Calculated properties

Within r2SCAN+rVV10, the reaction [C2H3O2]* + MoCl5 → Cl* + [C2H3O2]MoCl4* at a full inhibitor layer of acetic acid (bound by AcOH + OH* → C2H3O2* + H2O; 5.7 per nm²) on wurtzite-type CoO(0001) surface with a bridging OH coverage of 5.7 nm⁻² (model of the native oxide of Co) (cell footprint 1.40 nm²) (remark: not checked against measurements; its electronic state is in doubt; other bonds change too) is found to have a reaction energy (from the separated reactants to the adsorbed products) of -1.04 eV.

Within r2SCAN+rVV10//rev-vdW-DF2, adsorbed SiCl + adsorbed H → adsorbed HCl + adsorbed Si over Cu(111) (remark: not checked against measurements) is found to have a reaction energy (each species adsorbed separately) of 1.64 eV.

CCCC* dissociation into CCC* and C* on the Ru/Si-terminated (110) surface of CsCl-type RuSi was studied in optB88-vdW//rev-vdW-DF2 (remark: not checked against measurements; the surface itself rearranges), where its reaction energy (each species adsorbed separately) equals 0.27 eV.

Within optB88-vdW//rev-vdW-DF2, the decomposition of surface-bound CH₃C(CH₃)OH to surface-bound CH₃C(CH₂)OH and hydrogen adatom on Ni(111) (remark: not checked against measurements) is found to have a reaction energy (each species adsorbed separately) of -0.24 eV.

Within optB88-vdW//rev-vdW-DF2, the reaction Ru(cyclo[C(CH(CH3)2)CHCHC(CH2)CHCH])(tmm)* → Ru(tmm)* + cyclo[C(CH(CH3)2)CHCHC(CH2)CHCH]* on Ru(0001) (tmm: trimethylenemethane) (remark: this method puts whole depositions too far uphill) is found to have a reaction energy (each species adsorbed separately) of -0.29 eV.

The reaction B-N + H2 → B-H + H-N of one molecule with one B-N bond in amorphous BN with sp² bonding (single typical site: bond length 1.46 Å, B under attack with 3 N neighbors, departing N with 3 B neighbors and angles to the bond of 119° and 129°) was studied in rev-vdW-DF2 on r2SCAN+rVV10 geometries (remark: the same calculation in r2SCAN+rVV10 missed its lab check on reaction energies; the glass is a bond-switching model; the attacked bond doesn't fully break), where its reaction energy (from the free gas and the empty glass, negative if favourable) equals 0.74 eV.

the conversion of cyclo[CH₂CH₂CH₂CH₂CH₂CH]* to cyclo[CH₂CH₂CH₂CH₂CHCH]* + H* over Si-terminated t-MoSi₂(112) (t = tetragonal) was studied in r2SCAN+rVV10//rev-vdW-DF2 (remark: not checked against measurements), where its reaction energy (each species adsorbed separately) equals 0.21 eV.

the decomposition of surface-bound O₃ to surface-bound O₂ and oxygen adatom on Pt(111) was studied in rev-vdW-DF2 (remark: not checked against measurements), where its reaction energy (each species adsorbed separately) equals -1.66 eV.

The reaction Cl* + Si2H6 → SiH3* + SiH3Cl on Si(100)-(2×1):Cl with one Cl per dimer atom (cell footprint 1.18 nm²) was studied in r2SCAN+rVV10 (remark: not checked against measurements), where its reaction energy (from the separated reactants to the separated products) equals -0.30 eV.

CH₂CCHC(ads) → CHCCHC(ads) + H(ads) on IrAl(110) with mixed Al/Ir termination was studied in rev-vdW-DF2 (remark: not checked against measurements), where its reaction energy (each species adsorbed separately) equals -0.22 eV.

the reaction Ti(Cp)* + H* → Ti* + CpH* on Si-terminated TiSi(210) (axes b < c < a) was studied in rev-vdW-DF2 (remark: this method puts whole depositions too far uphill), where its reaction energy (each species adsorbed separately) equals 2.18 eV.

Within ωB97M-V//r2SCAN+rVV10, the etch step *Hf + *NH2 + HBr(g) → *Hf-Br + NH3(g) (HBr turning NH2 into NH3) on aminated monoclinic HfO2(001), with 3.8 bridging NH2 and 3.8 bridging OH per nm² (1.06 nm² cell) (remark: not checked against measurements; the surface is metastable, as it has a lower form) is found to have a reaction energy (from the separated reactants to the separated products) of -0.24 eV, a reaction energy (from the separated reactants to the separated products, at the best site found) of -0.53 eV and a reaction energy (from the separated reactants to the adsorbed products, before desorption) of -1.52 eV.